crystal & space group & case & method & remark & κph at T = 200 K [W/(m K)] & κph at T = 400 K [W/(m K)] & κph at T = 600 K [W/(m K)] \\
\hline
alpha-gallium nitride & - & As atom occupying a N lattice site (AsN), q = +1, spin 1/2, defects at 1×10²⁶ m⁻³, phonon-electron scattering omitted, mean over crystal directions & HSE06 (partly with r2SCAN force constants) + T-matrix and Boltzmann transport & the same calculation in r2SCAN missed its lab check on dopants that give free carriers; the defect's scattering is probably a little low; leaves out scattering by the defect's spin or reorientation; rough, as its electronic state depends on the k-points & 104 & 64.3 & 49.1 \\
indium gallium zinc oxide & R3m, No. 160 & vanadium atom occupying a Ga lattice site, ordered host, defect charge +2, defect density 1E20/cm³, carrier scattering of phonons omitted, direction-averaged & r2SCAN + T-matrix and Boltzmann transport & this method missed its lab check on dopants that give free carriers; the defect's scattering is probably a little low; the real, disordered material conducts heat much less well & 37.9 & 16.1 & 10.3 \\
beta-Ga2O3 & C2/m & Co on Ga's site, octahedral Ga site, neutral, 1e20 defects/cm³, averaged over directions & HSE06 (partly with r2SCAN force constants) + T-matrix and Boltzmann transport & the same calculation in r2SCAN missed its lab check & 25.9 & 11.4 & 7.41 \\
4H-silicon carbide & - & Pt atom occupying a C lattice site (PtC), 4H, C(k) site, neutral charge state, defect concentration 1×10²⁰ cm⁻³, directionally averaged & r2SCAN + T-matrix and Boltzmann transport & this method missed its lab check & 149 & 93.8 & 71.6 \\
zinc-blende gallium arsenide & - & interstitial B atom (B_{i}), defect charge +1, concentration 1e20 cm⁻³, carrier-phonon scattering not included & PBEsol (partly with r2SCAN force constants) + T-matrix and Boltzmann transport & the same calculation in r2SCAN missed its lab check on dopants that give free carriers; the defect's scattering is probably a little low; from a small supercell, whose images affect the defect strongly & 26.3 & 14.9 & 10.5 \\
α-alumina & - & F atom occupying an O lattice site (FO), charge state -1, off-site F (interstitial–vacancy-like), free-carrier scattering neglected, defect concentration 1×10²⁰ cm⁻³, directionally averaged & r2SCAN + T-matrix and Boltzmann transport & this method missed its lab check on dopants that give free carriers; the defect's scattering is probably a little low & 39.6 & 20.2 & 14.2 \\
boron nitride & F-43m, No. 216 & Mo atom occupying a B lattice site (MoB), defect density 1e20 cm-3, +1 charge state, 2 unpaired spins, electron-phonon scattering not included & HSE06 (partly with r2SCAN force constants) + T-matrix and Boltzmann transport & the same calculation in r2SCAN missed its lab check on dopants that give free carriers; the defect's scattering is probably a little low; leaves out scattering by the defect's spin or reorientation; from a small supercell, whose images affect the defect strongly & 406 & 314 & 274 \\
cubic gallium phosphide & - & F atom occupying a P lattice site (FP), q = 0, F displaced into an interstitial–vacancy-like geometry, n_def = 1 × 10²⁰ cm⁻³ & PBEsol (partly with r2SCAN force constants) + T-matrix and Boltzmann transport & the same calculation in r2SCAN missed its lab check; rough, as an atom is too loosely held to be harmonic & 40.6 & 23.3 & 17.1 \\
diamond (carbon) & - & substitutional Cd dopant (CdC), defect charge -2, concentration 1e20 cm⁻³, carrier-phonon scattering not included & HSE06 (partly with r2SCAN force constants) + T-matrix and Boltzmann transport & the same calculation in r2SCAN missed its lab check on dopants that give free carriers; from a small supercell, whose images affect the defect strongly & 696 & 471 & 427 \\
zinc-blende boron phosphide & F-43m, No. 216 & B vacancy, defect charge -3, concentration 1e20 cm⁻³, carrier-phonon scattering not included & r2SCAN + T-matrix and Boltzmann transport & this method missed its lab check on dopants that give free carriers; a lower structure may have been missed; this charge state may not be the stable one & 265 & 127 & 91.8 \\
B1 magnesium oxide & - & C atom occupying an O lattice site (CO), defect charge -2, concentration 1e20 cm⁻³, carrier-phonon scattering not included & PBEsol (partly with r2SCAN force constants) + T-matrix and Boltzmann transport & the same calculation in r2SCAN missed its lab check on dopants that give free carriers; the defect's scattering is probably a little low & 69.8 & 33.9 & 22.0 \\
wurtzite aluminum nitride & P63mc, No. 186 & interstitial W atom (W_{i}), neutral defects, 1 × 10²⁰ cm⁻³, directionally averaged & HSE06 (partly with r2SCAN force constants) + T-matrix and Boltzmann transport & the same calculation in r2SCAN missed its lab check; from a small supercell, whose images affect the defect strongly & 103 & 69.3 & 54.6 \\
zinc-blende indium phosphide & F-43m, No. 216 & F atom occupying a P lattice site (FP), q = 0, F displaced into an interstitial–vacancy-like geometry, n_def = 1 × 10²⁰ cm⁻³ & r2SCAN + T-matrix and Boltzmann transport & this method missed its lab check; rough, as an atom is too loosely held to be harmonic & 19.7 & 12.2 & 9.01 \\
wurtzite indium nitride & - & Ga atom occupying an In lattice site (GaIn), neutral defects, 1 × 10²⁰ cm⁻³, directionally averaged & r2SCAN + T-matrix and Boltzmann transport & this method missed its lab check & 116 & 56.3 & 37.2 \\
bixbyite In2O3 & Ia-3 & Al on In's site, S6-symmetric In site, neutral, 1e20 defects/cm³ & r2SCAN + T-matrix and Boltzmann transport & this method missed its lab check & 21.1 & 9.26 & 6.18 \\
zinc-blende aluminum arsenide & - & Ge atom occupying an As lattice site (GeAs), defect charge -1, concentration 1e20 cm⁻³, carrier-phonon scattering not included & HSE06 (partly with r2SCAN force constants) + T-matrix and Boltzmann transport & the same calculation in r2SCAN missed its lab check on dopants that give free carriers; the defect's scattering is probably a little low; the change in the bonds probably reaches beyond the atoms calculated & 130 & 59.8 & 37.2 \\
zinc-blende indium arsenide & - & As vacancy, defect charge +1, concentration 1e20 cm⁻³, carrier-phonon scattering not included & r2SCAN + T-matrix and Boltzmann transport & this method missed its lab check on dopants that give free carriers; the defect's scattering is probably a little low; the host's gap nearly or wholly closes in this functional; a lower structure may have been missed; this charge state may not be the stable one & 10.7 & 6.51 & 4.76 \\
AlSb & F-43m & C on Sb's site, charge -1, no free-carrier scattering, 1e20 defects/cm³ & HSE06 (partly with r2SCAN force constants) + T-matrix and Boltzmann transport & the same calculation in r2SCAN missed its lab check on dopants that give free carriers; the defect's scattering is probably a little low & 36.2 & 21.2 & 15.3 \\
beta-Si3N4 & P63/m & vacancy on N's site, 6h N site, charge +1, no free-carrier scattering, 1e20 defects/cm³, averaged over directions & PBEsol (partly with r2SCAN force constants) + T-matrix and Boltzmann transport & the same calculation in r2SCAN missed its lab check on dopants that give free carriers; the defect's scattering is probably a little low; this method makes the pure crystal's conductivity far too high; a lower structure may have been missed; this charge state may not be the stable one & 94.2 & 56.2 & 40.7 \\
monoclinic zirconia & P21/c, No. 14 & Mg atom occupying a Zr lattice site (MgZr), q = -2, defect density 1×10²⁰ cm⁻³, without phonon-carrier scattering, orientational average & PBEsol (partly with r2SCAN force constants) + T-matrix and Boltzmann transport & the same calculation in r2SCAN missed its lab check on dopants that give free carriers; the defect's scattering is probably a little low; the host's anharmonic force constants fit less well than usual & 13.6 & 7.11 & 5.05 \\
wurtzite zinc oxide & - & Hf atom occupying a Zn lattice site (HfZn), q = +2, defect density 1×10²⁰ cm⁻³, without phonon-carrier scattering, orientational average & HSE06 (partly with r2SCAN force constants) + T-matrix and Boltzmann transport & the same calculation in r2SCAN missed its lab check on dopants that give free carriers; the defect's scattering is probably a little low; the change in the bonds probably reaches beyond the atoms calculated & 38.5 & 21.8 & 15.1 \\
zinc-blende GeSi & - & C atom occupying a Si lattice site (CSi), ordered structure, neutral charge state, defect concentration 1×10²⁰ cm⁻³ & HSE06 (partly with r2SCAN force constants) + T-matrix and Boltzmann transport & the same calculation in r2SCAN missed its lab check; the real, disordered material conducts heat much less well & 138 & 71.5 & 49.5 \\
cubic boron arsenide & F-43m, No. 216 & Ge atom occupying an As lattice site (GeAs), defect charge -1, concentration 1e20 cm⁻³, carrier-phonon scattering not included & PBEsol (partly with r2SCAN force constants) + T-matrix and Boltzmann transport & the same calculation in r2SCAN missed its lab check on dopants that give free carriers; the change in the bonds probably reaches beyond the atoms calculated & 1090 & 565 & 329 \\